Simulation summary

crystal & system & functional & zero-point energy [eV] \\
\hline
gaseous HfCl3(OMe) & name: trichloro(methoxo)hafnium & ωB97X-D3(BJ) & 1.237 \\